Calculated properties

Compound; Symmetry; Case; Method; Result; experiment
Mn5PtAs2; I4/mcm; -; r²SCAN+rVV10; "ρ_calc 8.27 g cm⁻³; decomposition energy (negative if stable) 74 meV per atom; cohesive energy per atom 4.09 eV per atom; DOS(EF) 0.35 per eV per atom"; -
cubic K3SbTe4; I-43m; -; r²SCAN+rVV10; "ρ_calc 4.14 g cm⁻³; cohesive energy per atom 2.76 eV per atom"; -
AlO(NO3); P-1; -; r²SCAN+rVV10; "ρ_calc 2.75 g cm⁻³; decomposition energy (negative if stable) 73 meV per atom; cohesive energy per atom 4.78 eV per atom"; -
tetragonal BiB2Se6; P4_2/mnm; -; r²SCAN+rVV10; "ρ_calc 5.42 g cm⁻³; decomposition energy (negative if stable) 214 meV per atom; cohesive energy per atom 3.51 eV per atom; DOS(EF) 0.33 per eV per atom"; -
YCu3Ge2; P4/nmm; -; r2SCAN meta-GGA; "ρ_calc 7.43 g cm⁻³; decomposition energy (negative if stable) 11 meV per atom; cohesive energy per atom 4.38 eV per atom; DOS(EF) 0.26 per eV per atom"; -
orthorhombic PtO2; Pnma; non-spin-polarized; r2SCAN meta-GGA; "ρ_calc 11.13 g cm⁻³; cohesive energy per atom 4.39 eV per atom"; PtO2 (P-3m1): density 10.2 g/cm³
trigonal CaBa3Si2O8; P-3m1; -; r2SCAN meta-GGA; "ρ_calc 4.95 g cm⁻³; decomposition energy (negative if stable) -9 meV per atom; cohesive energy per atom 6.16 eV per atom"; -
cubic ZnCo2Ti; Fm-3m; -; r2SCAN meta-GGA; "ρ_calc 7.85 g cm⁻³; cohesive energy per atom 4.17 eV per atom; DOS(EF) 0.454 per eV per atom"; -
monoclinic HgCu2SiTe2S2; C2; -; r2SCAN meta-GGA; "ρ_calc 6.02 g cm⁻³; decomposition energy (negative if stable) 77 meV per atom; cohesive energy per atom 3.20 eV per atom"; -
trigonal MoAl2O6; P-31m; -; r2SCAN meta-GGA; "ρ_calc 4.89 g cm⁻³; decomposition energy (negative if stable) 83 meV per atom; cohesive energy per atom 6.01 eV per atom"; -
LaCuSiTe4; P-1; -; r²SCAN+rVV10; "ρ_calc 5.78 g cm⁻³; decomposition energy (negative if stable) 91 meV per atom; cohesive energy per atom 3.99 eV per atom; DOS(EF) 0.21 per eV per atom"; -
tetragonal PtLaPO; P4/nmm; -; r²SCAN+rVV10; "ρ_calc 8.87 g cm⁻³; decomposition energy (negative if stable) 79 meV per atom; cohesive energy per atom 6.30 eV per atom; DOS(EF) 0.32 per eV per atom"; -
half-Heusler BiMgLi; -; -; r²SCAN+rVV10; "ρ_calc 5.21 g cm⁻³; decomposition energy (negative if stable) 179 meV per atom; cohesive energy per atom 2.34 eV per atom"; -
InTi3N3; P4/mmm; -; r2SCAN meta-GGA; "ρ_calc 6.00 g cm⁻³; decomposition energy (negative if stable) 23 meV per atom; cohesive energy per atom 6.04 eV per atom; DOS(EF) 0.41 per eV per atom"; -
tetragonal Cu3Ge2Sb5; P4/mmm; -; r²SCAN+rVV10; "ρ_calc 6.89 g cm⁻³; decomposition energy (negative if stable) 266 meV per atom; cohesive energy per atom 3.18 eV per atom; DOS(EF) 0.50 per eV per atom"; -
monoclinic VInTe3; Pc; -; r²SCAN+rVV10; "ρ_calc 5.98 g cm⁻³; decomposition energy (negative if stable) 36 meV per atom; cohesive energy per atom 3.49 eV per atom; DOS(EF) 0.07 per eV per atom"; -
tetragonal Ga2MnSi3; P-4m2; -; r2SCAN meta-GGA; "ρ_calc 4.38 g cm⁻³; decomposition energy (negative if stable) 79 meV per atom; cohesive energy per atom 3.86 eV per atom; DOS(EF) 0.25 per eV per atom"; -
monoclinic Ga2MnSrO6; C2/m; -; r²SCAN+U; ρ_calc 4.85 g cm⁻³; -
rutile FeO2; -; -; r2SCAN meta-GGA; "ρ_calc 4.94 g cm⁻³; decomposition energy (negative if stable) -11 meV per atom; cohesive energy per atom 4.87 eV per atom"; -
LiBe4N3; P21; -; r2SCAN meta-GGA; "ρ_calc 2.38 g cm⁻³; decomposition energy (negative if stable) 2 meV per atom; cohesive energy per atom 5.03 eV per atom"; -
tetragonal In2Mg2BaN4; P4_2/m; -; r2SCAN meta-GGA; "ρ_calc 5.61 g cm⁻³; decomposition energy (negative if stable) 51 meV per atom; cohesive energy per atom 3.82 eV per atom"; -
Sc2ZrTe5; C2/m; no spin; r²SCAN+rVV10; "ρ_calc 5.54 g cm⁻³; cohesive energy per atom 4.63 eV per atom; DOS(EF) 0.031 per eV per atom"; -
monoclinic CrAlZn3N4; P2_1/c; -; r2SCAN meta-GGA; "ρ_calc 5.71 g cm⁻³; decomposition energy (negative if stable) 88 meV per atom; cohesive energy per atom 3.91 eV per atom"; -
monoclinic Al3Fe3Na2H18; C2; -; r2SCAN meta-GGA; "ρ_calc 2.18 g cm⁻³; decomposition energy (negative if stable) 37 meV per atom; cohesive energy per atom 2.78 eV per atom"; -